Computed values

Ru (0001), bare, H2O adsorbed on a full inhibitor layer of (dimethylamino)trimethylsilane (bound by SiMe3(NMe2) → SiC5H14N* + ½ H2; 1.9 per nm²), 1.57 nm² cell by rev-vdW-DF2//r²SCAN+rVV10 (remark: r2SCAN+rVV10 missed its lab check on layers' densities and losses) → adsorption energy for molecular (undissociated) adsorption, negative if favorable -0.38 eV
a-TiO2 with a surface OH coverage of 4.1 per nm², H2O adsorbed on a full inhibitor layer of acetic acid (bound by AcOH + OH* → C2H3O2* + H2O; 4.1 per nm²), 1.46 nm² cell by HSE06-D3(BJ)//r²SCAN+rVV10 (remark: r2SCAN+rVV10 missed its lab check on layers' densities and losses; includes a rearrangement of the surface; one patch of a glass that a learned potential made) → adsorption energy for molecular (undissociated) adsorption, negative if favorable -0.65 eV
bare W(110), Mo(CO)6 adsorbed on a full inhibitor layer of benzenethiol (bound by PhSH → C6H5* + S* + ½ H2; 2.0 per nm²), 1.48 nm² cell by r²SCAN+rVV10 (remark: not checked against measurements) → adsorption energy for molecular (undissociated) adsorption, negative if favorable -0.61 eV
a-Si3N4 slab terminated by NH2 (4.3 nm⁻²) and NH (4.3 nm⁻²), MoCl5 adsorbed on a full inhibitor layer of octylphosphonic acid (bound by OctPO3H2 + NH2* → PC8H18O3* + NH3; 4.3 per nm²), less one molecule per cell,, 1.16 nm² cell by optB88-vdW//r²SCAN+rVV10 (remark: not checked against measurements; one patch of a glass that a learned potential made; the reference layer relaxed to a lower form; the slab has a lower form) → adsorption energy for molecular (undissociated) adsorption, negative if favorable -0.71 eV
a-SiO2 with a surface OH coverage of 4.1 per nm², MoOCl4 adsorbed on a full inhibitor layer of ethanol (bound by EtOH + OH* → C2H5O* + H2O; 3.4 per nm²), less one molecule per cell,, 1.45 nm² cell by r²SCAN+rVV10 (remark: not checked against measurements; one patch of a glass that a learned potential made; the slab has a lower form) → adsorption energy for molecular (undissociated) adsorption, negative if favorable -1.00 eV
bare TiN(100), Mo(C6H6)2 adsorbed, 1.16 nm² cell by r²SCAN+rVV10 (remark: not checked against measurements; a structure isn't fully relaxed) → adsorption energy for molecular (undissociated) adsorption, negative if favorable -0.91 eV
a-HfO2 with a surface OH coverage of 6.7 per nm², tricarbonyl(2,3-dimethylbutadiene)ruthenium adsorbed, 1.19 nm² cell by HSE06-D3(BJ)//r²SCAN+rVV10 (remark: not checked against measurements; one patch of a glass that a learned potential made) → adsorption energy for molecular (undissociated) adsorption, negative if favorable -1.31 eV
amorphous WO3 slab with a surface OH density of 4.1 per nm², modeling the native oxide on tungsten, tetrakis(dimethylamido)hafnium adsorbed, 1.46 nm² cell by rev-vdW-DF2//r²SCAN+rVV10 (remark: not checked against measurements; one patch of a glass that a learned potential made) → adsorption energy for molecular (undissociated) adsorption, negative if favorable -1.63 eV